According to r2SCAN, Ga6AsN5 in P31m has a calculated density of 6.031 g/cm3, a mean NN distance of 1.996 Å, a unit-cell parameter a of 5.756 Å, a length of lattice vector c of 5.406 Å, a mean N–neighbor distance (4 nearest neighbors) of 1.983 Å and a mean As–neighbor distance (4 nearest neighbors) of 2.344 Å. According to PBEsol, Ir2CoCr9 in Immm has a calculated density of 10.81 g/cm3, a mean NN distance of 2.369 Å, a unit-cell parameter a of 4.085 Å, a unit cell dimension b of 7.979 Å, a length of lattice vector c of 8.592 Å and a mean Ir–neighbor distance (14 nearest neighbors) of 2.657 Å. According to r2SCAN, Ni3W2MoP3 in Amm2 has a calculated density of 11.13 g/cm3, a mean NN distance of 2.287 Å, a unit-cell parameter a of 3.755 Å, a unit cell dimension b of 10.07 Å, a length of lattice vector c of 5.779 Å and a mean W–neighbor distance (15 nearest neighbors) of 2.759 Å. At the PBEsol level, In3AlGa4Mn4 in Imm2 (remark: not the ground state) shows a calculated density of 7.009 g/cm3, a mean NN distance of 2.536 Å, a unit-cell parameter a of 5.416 Å, a unit cell dimension b of 8.621 Å, a length of lattice vector c of 8.830 Å and a mean Al–neighbor distance (10 nearest neighbors) of 2.755 Å. At the r2SCAN level, In2ZnCaN2 in Imma shows a calculated density of 5.968 g/cm3, a mean NN distance of 2.109 Å, a unit-cell parameter a of 4.917 Å, a unit cell dimension b of 4.935 Å, a length of lattice vector c of 16.66 Å and a mean Ca–neighbor distance (5 nearest neighbors) of 2.442 Å. At the r2SCAN level, Sn4Se4S in Cm shows a calculated density of 5.620 g/cm3, a mean NN distance of 2.771 Å, a unit-cell parameter a of 12.95 Å, a unit cell dimension b of 5.795 Å, a length of lattice vector c of 9.108 Å and an interaxial angle β in the conventional cell of 134.6 degrees. According to r2SCAN, In3Pt4Sc in C2/m has a calculated density of 13.40 g/cm3, a mean NN distance of 2.738 Å and a mean Pt–neighbor distance (8 nearest neighbors) of 2.846 Å. According to r2SCAN, Ti3ZrLa4Si4 in I-42m has a calculated density of 5.353 g/cm3, a mean NN distance of 2.832 Å, a unit-cell parameter a of 5.947 Å, a length of lattice vector c of 15.84 Å, a mean Zr–neighbor distance (8 nearest neighbors) of 2.864 Å and a mean Ti–neighbor distance (8 nearest neighbors) of 2.834 Å. At the r2SCAN level, TiV5Pt2 in P-4m2 shows a calculated density of 10.27 g/cm3, a mean NN distance of 2.479 Å, a unit-cell parameter a of 4.815 Å, a length of lattice vector c of 4.834 Å, a mean Ti–neighbor distance (14 nearest neighbors) of 2.804 Å and a mean V–neighbor distance (14 nearest neighbors) of 2.801 Å. At the HSE06 level, Ti2Ca2S3O3 in Fmm2 shows a calculated density of 3.322 g/cm3, a mean NN distance of 2.106 Å, a unit-cell parameter a of 8.090 Å, a unit cell dimension b of 9.939 Å, a length of lattice vector c of 7.957 Å and a mean O–neighbor distance (2 nearest neighbors) of 2.011 Å. At the HSE06 level, CaSrBa2Se2S2 in P2/m shows a calculated density of 4.224 g/cm3, a mean NN distance of 3.079 Å, a unit-cell parameter a of 7.677 Å, a unit cell dimension b of 4.412 Å, a length of lattice vector c of 7.697 Å and an interaxial angle β in the conventional cell of 109.7 degrees. At the r2SCAN level, InYZnGeN4 in C2 shows a calculated density of 5.884 g/cm3, a mean NN distance of 1.990 Å, a mean Y–neighbor distance (4 nearest neighbors) of 2.227 Å and a mean In–neighbor distance (4 nearest neighbors) of 2.151 Å. According to PBEsol, La4Y6Pd3Pt in P1 has a calculated density of 7.046 g/cm3, a mean NN distance of 2.914 Å, a unit-cell parameter a of 6.540 Å, a unit cell dimension b of 7.385 Å, a length of lattice vector c of 8.621 Å and a mean Pt–neighbor distance (7 nearest neighbors) of 2.927 Å. According to r2SCAN, Pb7MgSe7S in Cm has a calculated density of 7.612 g/cm3, a mean NN distance of 2.933 Å, a unit-cell parameter a of 28.09 Å, a unit cell dimension b of 4.286 Å, a length of lattice vector c of 7.487 Å and an interaxial angle β in the conventional cell of 94.76 degrees. At the r2SCAN level, Pb2Sr2SiGe in Pmn21 shows a calculated density of 6.537 g/cm3, a mean NN distance of 3.055 Å, a unit-cell parameter a of 4.603 Å, a unit cell dimension b of 7.682 Å, a length of lattice vector c of 9.918 Å and a mean Si–neighbor distance (9 nearest neighbors) of 3.243 Å. According to PBEsol, Ga2Al2Li4Te5Se3 in P1 has a calculated density of 4.226 g/cm3, a mean NN distance of 2.515 Å, a unit-cell parameter a of 7.120 Å, a unit cell dimension b of 7.168 Å, a length of lattice vector c of 8.729 Å and a mean Te–neighbor distance (4 nearest neighbors) of 2.672 Å.